Simulation summary

## gas-phase reaction HfCp2(NH2)2 → HfCp2(NH2) + NH2
a collision-limit estimate on PBE0-D3(BJ) results
remark: not checked against measurements
log10(k∞,max/s⁻¹) at 200 °C: -20.1
log10(k∞,max/s⁻¹) at 300 °C: -13.5
log10(k∞,max/s⁻¹) at 400 °C: -8.9

## surface reaction H2* + Cl* → HCl* + H* on the Co/Si-terminated CoSi(100) surface
optB88-vdW//rev-vdW-DF2 results
remark: the same calculation in rev-vdW-DF2 missed its lab check; no saddle was found on the path; the top lies below the separated reactants or products
Ea along the proposed path (from separately adsorbed reactants): 1.12 eV

## amorphous hydrogenated silicon carbide (a-SiC:H) containing 42 at.% hydrogen (Si40C44H60 model), reaction Si-H + HF → Si-F + H2 of one molecule with one Si-H bond, at one 1.49 Å bond picked as typical, with the attacked Si bonded to 2 H and 2 C, and the leaving H to 1 Si, before the molecule comes
r2SCAN+rVV10 results
remark: the glass is a bond-switching model
attacked-Si Bader charge: 2.69 e
Bader effective charge of the departing H atom: -0.68 e

## amorphous InGaZnO4, In atom (bonded to 5 O and 1 H; to 6 O without the defect; 2.09 Å from the defect) at an O vacancy holding one H (charge -1; as H on metal; the missing O was bonded to 3 In and 1 Ga; nearest metals Ga at 2.0 Å, Ga at 2.2 Å, In at 2.3 Å, In at 2.3 Å and In at 2.9 Å)
DFT-r2SCAN results
remark: such values missed their lab check, which had only other elements; a learned potential made the glass; metals trap two of the electrons, and in HSE06 such forms are almost never as stable as charge +1; includes a lasting rearrangement of the glass
¹¹⁵In quadrupolar coupling constant C_Q: -124 MHz
ηQ: 0.86

## electron-induced heterolytic cleavage TaHF → TaH⁺ + F⁻ in the gas phase
r2SCAN-D4//ωB97X-D3(BJ) results
remark: not checked against measurements; a ground state's spin is unsure
thermochemical threshold Eth(0 K): 10.44 eV

## β-silicon nitride (P6_3/m), substitutional osmium on the silicon site, total magnetic moment 1 μB for q = -5 and 0 μB for q = -6
DD-r2SCAN results
remark: an unsure charge correction; such values missed their lab check
relaxation energy in charge state -5, from the equilibrium geometry of charge state -6: 0.67 eV
mean number of phonons emitted (Huang–Rhys factor) on relaxing in charge state -5 from the charge -6 geometry: 11
1D effective phonon energy ħΩ, charge -5, -5/-6 CCD: 51 meV
relaxation energy in charge state -6, from the equilibrium geometry of charge state -5: 0.66 eV
mean number of phonons emitted (Huang–Rhys factor) on relaxing in charge state -6 from the charge -5 geometry: 10
1D effective phonon energy ħΩ, charge -6, -5/-6 CCD: 52 meV

## the second transition state in the aqueous cleavage of the Si-N bond of Si(OH)2-NH in the ring Si(OH)2NH(SiH2NH)2 (a cluster model of silicon nitride) by water (helped by H3PO4), 3 further explicit waters, etchant at 1 mol/L, associative path; at this point: H transfer
ωB97M-V/SMD//B3LYP-D4 results
Wiberg bond index of the Si–N bond to the leaving group: 0.74
IAO charge on the central Si atom: 1.80 e
net atomic charge of the leaving N from IAO population analysis: -1.20 e

## gas-phase reaction Li(OiPr) → Li(OH) + propene
PBE0-D3(BJ) results
imaginary frequency of the transition state (absolute value): 1262 1/cm
TS C-H bond distance (cleaving bond): 1.601 Å
TS O-C bond distance (cleaving bond): 1.497 Å
dTS(O-H), forming bond: 1.120 Å

## a-HfO2 with OH coverage of 6.7 nm⁻², C atom (in C8H25N4Zr; bonded to 3 H and N; one of 8 alike) of reacted Zr(NMe2)4 (turned into C8H25N4Zr (with H from the slab, on Hf and O)), coverage 0.84 × 10¹⁴ cm⁻²
r2SCAN ΔSCF on r2SCAN+rVV10 geometries results
remark: its lab check passed, but had no case like this; one small patch, and a learned potential made the glass; other products may be lower
C 1s XPS peak position on a binding-energy scale zeroed at the adsorbate-free surface's vacuum level and calibrated with one measured line: 290.40 eV

## bare W(110) slab, Mo(CO)6 adsorbed on a full inhibitor layer of butylphosphonic acid (bound by BuPO3H2 → PC4H10O3* + ½ H2; 5.4 per nm²), 1.48 nm² periodic slab model
optB88-vdW//r2SCAN+rVV10 results
remark: not checked against measurements
adsorption energy for molecular (undissociated) adsorption, negative if favourable: -0.68 eV

## N adsorbed on clean Cu(100), coverage 11.8 nm⁻², removal of one surface atom as Cu(g), in-plane supercell area: 1.01 nm2
rev-vdW-DF2//r2SCAN+rVV10 results
remark: not checked against measurements; an upper bound; the slab may be too thin
minimum removal energy over the sites sampled, any ligands coming from the surface: 3.74 eV

## CF(ads) → C(ads) + F(ads) on Mo(110)
optB88-vdW//rev-vdW-DF2 results
remark: the same calculation in rev-vdW-DF2 missed its lab check
reaction barrier measured from the adsorbed reactant: 0.62 eV

## thermal atomic layer deposition of TiAl on the Al-terminated (110) surface of γ-TiAl with a TiI4/Al(CH3)2Cl/H2 pulse sequence, doses: 10 Pa for 2 s then 100 Pa for 10 s then 100 Pa for 10 s, with 5 s purges
a mean-field microkinetic model on optB88-vdW//rev-vdW-DF2 (worse than guessing on published processes) results
remark: this model missed its lab check; saturation is unsure, as dense layers rebuild the surface; no growth of TiAl, with solid TiC favoured; that may be false, as this functional puts deposition too far uphill; not yet steady
net GPC (Al, 100 °C): -0.0073 atoms/nm²
net GPC (Ti, 100 °C): 0.0053 atoms/nm²

## lithium aluminide (Fd-3m), randomly distributed substitutional Al on Li sites, 6.2 defects per 100 lattice sites, i.e. 12% of the Li sublattice
r2SCAN on PBEsol geometries results
remark: a cell changed shape, which a film might not allow
N(EF): 0.25 states/(eV atom)

## substitutional C on the Te site in freestanding 2H-MoTe2 monolayer
rev-vdW-DF2 results
remark: not checked against measurements
formation energy when neutral (from graphite and solid Te): 2.33 eV

## the Σ61 (650)[001] symmetric tilt grain boundary in fcc Ir
PBEsol + Landauer transport results
remark: the same calculation in r2SCAN missed its lab check
area-specific resistance: 0.245 fΩ m²
⟨R⟩, average electron reflection probability: 33.3 %
areal Landauer conductance: 1.359 ×10¹⁵ S/m²

## LaNi2AsN (Cmcm), r2SCAN structure, axes a < c < b
DFT-r2SCAN results
Sharvin conductance per unit area through the (001) plane: 0.516 ×10¹⁵ S/m²
Sharvin conductance per unit area through the (100) plane: 0.547 ×10¹⁵ S/m²
Sharvin conductance per unit area through the (010) plane: 0.418 ×10¹⁵ S/m²
Sharvin conductance per unit area through the (110) plane: 0.543 ×10¹⁵ S/m²
Sharvin conductance per unit area through the (101) plane: 0.541 ×10¹⁵ S/m²
Sharvin conductance per unit area through the (011) plane: 0.517 ×10¹⁵ S/m²

## hydroxylated α-Al2O3(0001), with 15.3 bridging OH per nm², ordered monolayer of the silanetriol C10H7F17O3Si (O-H* + R-Si(OH)3 → O-Si(OH)2R* + H2O, R = 1H,1H,2H,2H-perfluorodecyl), 2.56 molecules per nm², 1 per cell
BEEF-vdW on rev-vdW-DF2 geometries results
remark: this kind of calculation missed its lab check; such changes were mostly too negative; the silanes aren't cross-linked
work function shift ΔΦ on coating (vacuum-level step, excluding band bending): 0.50 eV

## O substituting for S in freestanding pentagonal-structured monolayer PdS2
rev-vdW-DF2 results
stable charge state at midgap Fermi level: 0.00 e

## interstitial H near the interface of SiO2 on Si(001) under 1.5% biaxial tension, 5.5 Å into the amorphous SiO2 from interface 1, bonded to 1 O at charge +1, bonded to 1 Si at charge -1, Fermi level at the VBM of Si, against H2 molecules
DFT-r2SCAN results
remark: one site in one model; not checked against measurements
formation energy (q = +1): 1.25 eV
formation energy (q = 0): 2.37 eV
formation energy (q = -1): 2.21 eV

## gas-phase reaction Zr(nPr)(NMe2)3 → Zr(NMe2)3 + nPr
PBE0-D3(BJ) results
remark: not checked against measurements
bond dissociation enthalpy at 298 K: 277.2 kJ mol⁻¹
ΔS of reaction at T = 298 K and p = 1 bar: 191 J/(mol K)

## α-cristobalite SiO2(101) surface with 4.9 single silanol groups per nm², surface O atom (bonded to Si, and to Si of the adsorbate; level with the adsorbate-free surface's top heavy atom) beside the adsorbed product of the step O-SiMe2(NMe2)* + H → O-SiMe2(NMeCH2)* + H2 (earlier: SiMe2(NMe2)2 binds at O-H and loses NMe2 as HNMe2), coverage 0.61 × 10¹⁴ cm⁻²
HSE06 ΔSCF on r2SCAN+rVV10 geometries results
remark: its lab check passed, but had no case like this; the product may have lower forms
O 1s XPS peak position on a binding-energy scale zeroed at the adsorbate-free surface's vacuum level and calibrated with one measured line: 537.62 eV
O 1s CLS relative to the substrate component: -0.34 eV

## gaseous BeMe, name: methylberyllium
binary-encounter-Bethe (BEB) theory on Hartree-Fock orbitals with an ωB97M-V threshold results
remark: not checked against measurements
8 eV total electron ionisation (EI) cross-section: 0.0703 Å²
10 eV total electron ionisation (EI) cross-section: 0.466 Å²
12 eV total electron ionisation (EI) cross-section: 0.818 Å²
15 eV total electron ionisation (EI) cross-section: 1.51 Å²
20 eV total electron ionisation (EI) cross-section: 2.87 Å²
30 eV total electron ionisation (EI) cross-section: 4.45 Å²

## a-In-Ga-O (cation ratio In:Ga = 1:2), O atom (of a hydroxyl; neighbours Ga at 1.92 Å (which has 5 O), In at 2.27 Å (6 O); H at 0.978 Å; 0.98 Å from the defect) at interstitial H (charge -1; as a hydroxyl; nearest metals Ga at 2.3 Å, Ga at 2.6 Å, Ga at 2.7 Å, In at 2.8 Å and Ga at 3.1 Å)
HSE06 ΔSCF on r2SCAN geometries results
remark: a learned potential made the glass; metals trap two of the electrons, and in HSE06 such forms are almost never as stable as charge +1; includes a lasting rearrangement of the glass; without the cell's charged background, about 0.2 eV higher per unit of positive charge
O 1s core-level binding energy shift relative to the O average in the defect-free film: 0.55 eV

## reaction Al(CH2CHCH2)(N(CH3)2)* → Al(N(CH3)2)* + CH2CHCH2* on Al/Rh-terminated RhAl(110)
r2SCAN+rVV10//rev-vdW-DF2 results
remark: the same calculation in rev-vdW-DF2 missed its lab check
reaction barrier measured from the adsorbed reactant: 0.67 eV

## hafnium disilicide (Cmcm), Si-rich by 0.2 at.%
r2SCAN + transition-state theory with r2SCAN vibrations results
remark: this method missed its lab check on diffusion in compounds; a lower path may exist
-d ln D/d(1/kBT) at 300 °C, D being the net-transport (not tracer) diffusivity of Si along a: 2.50 eV
log10 D_Si (cm²/s) at 100 °C, ∥ a, net transport, not tracer: -34.4
log10 D_Si (cm²/s) at 300 °C, ∥ a, net transport, not tracer: -22.7
log10 D_Si (cm²/s) at 400 °C, ∥ a, net transport, not tracer: -19.4
D0 of Si along the a axis for net transport (not tracer diffusion): 0.2 cm²/s
activation volume ΔV* of the net-transport diffusion coefficient of Si along a (not the tracer coefficient): 1.13 atomic volumes

## gaseous PbCl2, name: lead dichloride
ωB97M-V//ωB97X-D3(BJ) results
remark: not checked against measurements
IE_v: 10.43 eV
adiabatic ionization energy (AIE): 9.99 eV
vertical electron affinity (VEA): 1.54 eV
adiabatic electron affinity (AEA): 1.79 eV
anion vertical detachment energy: 1.97 eV

## Ga diffusing along the Σ7 (321) grain boundary with symmetric tilt about [-111] in face-centred cubic Al
DFT-PBEsol results
remark: the same calculation in r2SCAN missed its lab check
E_segr vs the solute in its ground-state site in bulk Al (<0 = bound): -0.21 eV

## BaTiO3 perovskite with 2 H_i and 1 V_Ba per 8 f.u., zero-stress geometry in P1, lowest-energy atomic arrangement found, axes chosen so that apc ≤ bpc ≤ cpc
r2SCAN+rVV10 results
remark: not checked against measurements; the cell is polar, so this may be a frozen ferroelectric's response; includes local shifts around the defects
point-charge polarization with formal ionic charges: 18.1 μC/cm2

## amorphous Ga2O3, Ga atom (bonded to 4 O and 2 H; to 5 O without the defect; 1.65 Å from the defect) at an O vacancy holding two H (charge 0; as two H on metals; the missing O was bonded to 3 Ga; nearest metals Ga at 1.7 Å, Ga at 1.9 Å, Ga at 2.1 Å, Ga at 2.9 Å and Ga at 3.2 Å)
DFT-r2SCAN results
remark: not checked against measurements; a learned potential made the glass; with the core hole its sign may differ
initial-state Ga 1s core-level binding energy shift relative to the Ga average in the defect-free film: 0.38 eV
initial-state contribution to the Ga 1s binding energy shift, referenced to the same atom with no defect present: 0.29 eV

## gaseous NiHCl
PBE0-D3(BJ) results
distance from the central Ni to the ligand H atom: 1.510 Å
distance from the central Ni to the ligand Cl atom: 2.105 Å
intrinsic atomic orbital charge on the central Ni: 1.04 e
QTAIM charge on the central Ni: 0.91 e

## bare (100) face of TiN, reaction MoF6 → MoF5* + F* at a full inhibitor layer of 3-hexyne (bound by hexyne → C6H9* + ½ H2; 2.8 per nm²), less one molecule per cell,, in-plane cell area 1.78 nm², pressure of the gas 10 Pa
transition-state theory on rev-vdW-DF2//r2SCAN+rVV10 results
remark: not checked against measurements; an unconfirmed saddle; its electronic state is in doubt; with estimated vibrations
base-10 logarithm of the per-site net rate in s⁻¹ at 250 °C, assuming no competing reactions: 4.2
base-10 logarithm of the per-site net rate in s⁻¹ at 400 °C, assuming no competing reactions: 4.1
base-10 logarithm of the per-site net rate in s⁻¹ at 550 °C, assuming no competing reactions: 4.1